DFT results

Formula, Symmetry, System, Functional, Remark, Result
diffusion of the interstitial O along the coincidence interface of B20 CoSi(001) with Ti-terminated TiN(111), -, "domain-matched at 6:15 surface unit cells, 0° twist, TiN carrying strains of 1.5% and -2.4%", DFT (PBEsol), the same calculation in r2SCAN missed its lab check; an idealized interface; not relaxed in its magnetic state; the interface was relaxed in a higher electronic state, "migration energy barrier in the [100] direction 1.58 eV; migration energy barrier in the [010] direction 1.95 eV; lowest-direction migration energy relative to bulk 0.61 eV; migration barrier in the easiest direction minus the bulk's, plus the segregation energy -3.37 eV"
diffusion of the pair of substitutional Cu and a vacancy on Al sites in bulk Al3Sc, -, -, r2SCAN meta-GGA, this method missed its lab check, migration energy (E_m) 1.15 eV
tetragonal Ta₄N₅, #87, Y diffusing interstitially, r2SCAN meta-GGA, not checked against measurements; a lower path may be missing, diffusion barrier along [001] 4.74 eV; upper limit on the migration energy for diffusion in all three dimensions 4.90 eV; dissolution energy of Y at the rate-limiting saddle point (reference: bulk yttrium) 4.83 eV
diffusion of the interstitial C along the Σ3 (112)[1-10] symmetric tilt grain boundary in fluorite CoSi2, -, -, r2SCAN meta-GGA, not checked against measurements; some host atoms leave their sites in the lowest form, migration energy barrier in the [11̄0] direction 1.12 eV; migration energy barrier in the [111̄] direction 1.79 eV
cubic HfC, #225, Ru diffusing interstitially, r2SCAN meta-GGA, not checked against measurements, migration barrier in all three dimensions 0.89 eV; dissolution energy of Ru at the rate-limiting saddle point (reference: bulk ruthenium) 9.56 eV
cubic RuTi, #221, "Ag diffusion via vacancies, replacing titanium, with a titanium-site vacancy as its partner", r2SCAN meta-GGA, not checked against measurements; an upper bound; activation energies built on it missed their lab check, migration barrier in all three dimensions 2.57 eV; energy of the highest solute–vacancy exchange transition state above the lowest-energy solute–vacancy pair 2.32 eV
theta-Al₂O₃, #12, "diffusion of the Y_{Al}-V_{Al} complex, path: the lowest for long-range travel along one line, charge -3", r2SCAN meta-GGA, not checked against measurements, barrier height for migration 3.10 eV
migration of the complex of substitutional Nb and a vacancy on Ni sites along the Σ3 (112) symmetric tilt grain boundary about [11̄0] in CsCl-structured NiAl, -, -, DFT (PBEsol), not checked against measurements; a path might leave an antisite behind; may depend on the cell's width; a lower path may exist, "migration energy barrier in the [11̄0] direction 2.65 eV; lowest-direction migration energy relative to bulk 0.04 eV; migration barrier in the easiest direction minus the bulk's, plus the segregation energy -0.78 eV"
tetragonal Ru₂Al₃, #139, "Ge diffusion via vacancies, replacing aluminum, with an aluminum-site vacancy as its partner", optB86b-vdW on r2SCAN geometries, not checked against measurements; an upper bound; activation energies built on it missed their lab check, migration energy in the (001) plane 0.89 eV; upper limit on the migration energy for diffusion in all three dimensions 3.22 eV; energy of the highest solute–vacancy exchange transition state above the lowest-energy solute–vacancy pair 0.85 eV
hexagonal MoP, #187, Si diffusing interstitially, RPBE on r2SCAN geometries, not checked against measurements, diffusion barrier along [001] 0.84 eV; migration barrier in all three dimensions 1.16 eV; dissolution energy of Si at the rate-limiting saddle point (reference: bulk silicon) 5.45 eV
orthorhombic TiSi, #62, "Ta diffusion via vacancies, on the Ti site, paired with a V_Ti, axes b < c < a", r2SCAN meta-GGA, not checked against measurements; activation energies built on it missed their lab check, diffusion barrier along [010] 4.08 eV; upper limit on the migration energy for diffusion in all three dimensions 4.53 eV; energy of the highest solute–vacancy exchange transition state above the lowest-energy solute–vacancy pair 4.08 eV
migration of the complex of substitutional Zr and a vacancy on Al sites along the Σ3 (112) symmetric tilt grain boundary about [11̄0] in CsCl-structured IrAl, -, -, r2SCAN meta-GGA, not checked against measurements, "migration energy barrier in the [11̄0] direction 3.32 eV; migration energy barrier in the [111̄] direction 4.10 eV; lowest-direction migration energy relative to bulk -0.02 eV; migration barrier in the easiest direction minus the bulk's, plus the segregation energy -0.88 eV"
hexagonal Ta₂AlC, #194, Sb diffusing interstitially, r2SCAN meta-GGA, not checked against measurements, migration energy in the (001) plane 1.17 eV; upper limit on the migration energy for diffusion in all three dimensions 8.71 eV; dissolution energy of Sb at the rate-limiting saddle point (reference: bulk antimony) 4.53 eV
orthorhombic TiSi₂, #63, "Mo diffusion via vacancies, Ti-site substitution plus Ti vacancy, a < c < b cell convention", r2SCAN meta-GGA, not checked against measurements; activation energies built on it missed their lab check, "diffusion barrier along [001] 5.37 eV; in-plane (010) migration barrier, upper bound 5.53 eV; upper limit on the migration energy for diffusion in all three dimensions 6.90 eV; energy of the highest solute–vacancy exchange transition state above the lowest-energy solute–vacancy pair 5.37 eV"
cubic Ta, #229, "Hf diffusion via vacancies, replacing tantalum, with a tantalum-site vacancy as its partner", RPBE on r2SCAN geometries, not checked against measurements, migration barrier in all three dimensions 0.73 eV; energy of the highest solute–vacancy exchange transition state above the lowest-energy solute–vacancy pair 0.49 eV; binding energy of the solute–vacancy pair (positive values mean binding) 0.40 eV
zincblende BAs, -, "Be diffusing interstitially, path: the lowest for long-range travel, charge +2", r2SCAN meta-GGA, not checked against measurements, "barrier height for migration 1.22 eV; volume of migration, defined as +∂E_m/∂p 2.7 Å3; biaxial strain sensitivity of the activation energy for migration, (001) plane, tension positive -36 meV/%; (∂E_m/∂ε)_min over orientations, uniaxial stress along [110], tension positive -27 meV/%; max. dE_m/dε over orientations (uniaxial stress ∥ [110], tensile ε > 0) -9 meV/%"
orthorhombic IrSi, #62, "Ge diffusing interstitially, b is the shortest and c the longest lattice vector", r2SCAN meta-GGA, "not checked against measurements; a lower, disordered structure isn't counted", "diffusion barrier along [010] 1.06 eV; migration energy in the (100) plane 1.61 eV; migration barrier in all three dimensions 1.75 eV; dissolution energy of Ge at the rate-limiting saddle point (reference: bulk germanium) 3.49 eV; energy of the true interstitial relative to the lowest-energy configuration, in which it occupies a host site 0.71 eV; E_m for the direct interstitial mechanism, solute never residing on a host site 1.27 eV"
delta-TiN, -, "diffusion of the Ni_{Ti}-V_{Ti} complex, path: the lowest for long-range travel", DFT (PBEsol), not checked against measurements, "barrier height for migration 2.66 eV; volume of migration, defined as +∂E_m/∂p 5.1 Å3; dE_m/dε for in-plane biaxial strain, (001) plane (ε > 0 in tension, min. over orientations) -218 meV/%; rate of change of the diffusion barrier with equibiaxial tensile strain in the (001) plane, highest value over orientations -106 meV/%; (∂E_m/∂ε)_min over orientations, uniaxial stress along [100], tension positive -103 meV/%; max. dE_m/dε over orientations (uniaxial stress ∥ [100], tensile ε > 0) -10 meV/%"
diffusion of the Mo vacancy along the coincidence interface of tetragonal MoSi2(110) with N-terminated TiN(111), -, "matched at 4:9 surface cells, rotated by 0.1°, TiN strained by 0.9% and 0.6%", r2SCAN meta-GGA, this method missed its lab check; an idealized interface; not relaxed in its magnetic state, "migration energy barrier in the [1̄11] direction 1.70 eV; in-plane migration barrier perpendicular to [1̄11] 1.70 eV; lowest-direction migration energy relative to bulk -4.20 eV; migration barrier in the easiest direction minus the bulk's, plus the segregation energy -7.22 eV"
3C-GaP, -, "diffusion of the Zn_{Ga}-V_{Ga} complex, path: the lowest for long-range travel, charge -4", HSE06 hybrid DFT, the pair may not be bound; not checked against measurements, barrier height for migration 2.05 eV
cubic MgO, #225, "Sb diffusing interstitially, path: the lowest for long-range travel, charge -1", DFT (PBEsol), not checked against measurements, "barrier height for migration 0.79 eV; volume of migration, defined as +∂E_m/∂p 4.3 Å3; dE_m/dε for in-plane biaxial strain, (001) plane (ε > 0 in tension, min. over orientations) -101 meV/%; rate of change of the diffusion barrier with equibiaxial tensile strain in the (001) plane, highest value over orientations -37 meV/%; (∂E_m/∂ε)_min over orientations, uniaxial stress along [110], tension positive -121 meV/%; max. dE_m/dε over orientations (uniaxial stress ∥ [110], tensile ε > 0) 26 meV/%"
NiSi2, Fm-3m, In migration by the interstitial mechanism, optB86b-vdW on r2SCAN geometries, not checked against measurements, migration barrier in all three dimensions 1.90 eV; dissolution energy of In at the rate-limiting saddle point (reference: bulk indium) 6.53 eV
zincblende GaAs, #216, "Pd diffusing interstitially, path: the lowest for long-range travel, charge 0", r2SCAN meta-GGA, an unconfirmed saddle, barrier height for migration 0.12 eV
hexagonal TaN, #187, "Na diffusion via vacancies, replacing tantalum, with a tantalum-site vacancy as its partner", RPBE on r2SCAN geometries, not checked against measurements; a structure wasn't relaxed in its final electronic state; activation energies built on it missed their lab check, migration energy in the (001) plane 3.13 eV; upper limit on the migration energy for diffusion in all three dimensions 4.33 eV; energy of the highest solute–vacancy exchange transition state above the lowest-energy solute–vacancy pair 0.73 eV
hexagonal TaSi₂, #180, "Ir diffusion via vacancies, replacing silicon, with a silicon-site vacancy as its partner", r2SCAN meta-GGA, not checked against measurements; activation energies built on it missed their lab check, diffusion barrier along [001] 1.15 eV; upper limit on the migration energy for diffusion in all three dimensions 1.34 eV; energy of the highest solute–vacancy exchange transition state above the lowest-energy solute–vacancy pair 1.07 eV
diffusion of the pair of substitutional S and a vacancy on Al sites along the (211) twin boundary in θ-CuAl2, -, -, r2SCAN meta-GGA, not checked against measurements; a lower path may exist, "migration energy barrier in the [011̄] direction 0.92 eV; in-plane migration barrier perpendicular to [011̄] 0.92 eV; lowest-direction migration energy relative to bulk 0.02 eV; migration barrier in the easiest direction minus the bulk's, plus the segregation energy -0.55 eV"
diffusion of the interstitial N in bulk tetragonal MoSi2, -, -, r2SCAN meta-GGA, this method missed its lab check, migration energy (E_m) 0.96 eV
cubic WN, #221, Na diffusing interstitially, optB86b-vdW on r2SCAN geometries, not checked against measurements, migration barrier in all three dimensions 6.71 eV; dissolution energy of Na at the rate-limiting saddle point (reference: bulk sodium) 7.35 eV
diffusion of the Mo vacancy along the coincidence interface of tetragonal MoSi2(110) with two sheets of graphene, -, "surface cell ratio 4:13, relative rotation 13.9°, residual graphene strain 2.1% / 1.8%", rev-vdW-DF2, the same calculation in r2SCAN missed its lab check; an idealized interface, "migration energy barrier in the [1̄11] direction 2.30 eV; in-plane migration barrier perpendicular to [1̄11] 2.30 eV; lowest-direction migration energy relative to bulk -3.11 eV; migration barrier in the easiest direction minus the bulk's, plus the segregation energy -5.15 eV"
ZrB2, P6/mmm, "Na migration by the vacancy mechanism, on Zr's site, paired with a vacancy of Zr", r2SCAN meta-GGA, "not checked against measurements; a lower, disordered structure isn't counted; activation energies built on it missed their lab check", migration energy in the (001) plane 4.88 eV; upper limit on the migration energy for diffusion in all three dimensions 8.32 eV; energy of the highest solute–vacancy exchange transition state above the lowest-energy solute–vacancy pair 2.01 eV
orthorhombic Mo₂C, #60, "Re diffusion via vacancies, Mo-site substitution plus Mo vacancy, a < c < b cell convention", RPBE on r2SCAN geometries, not checked against measurements; activation energies built on it missed their lab check, migration energy in the (010) plane 2.72 eV; upper limit on the migration energy for diffusion in all three dimensions 3.15 eV; energy of the highest solute–vacancy exchange transition state above the lowest-energy solute–vacancy pair 2.72 eV
hexagonal NbN, #187, "Ni diffusion via vacancies, replacing niobium, with a niobium-site vacancy as its partner", optB86b-vdW on r2SCAN geometries, not checked against measurements; activation energies built on it missed their lab check, migration energy in the (001) plane 2.64 eV; upper limit on the migration energy for diffusion in all three dimensions 3.48 eV; energy of the highest solute–vacancy exchange transition state above the lowest-energy solute–vacancy pair 1.42 eV